{"compound": "NiCoO2", "space_group": "P2/m", "system": "(100) plane strained biaxially by +2.4%", "method": "r²SCAN", "total magnetic moment per atom [μB/atom]": 0.0}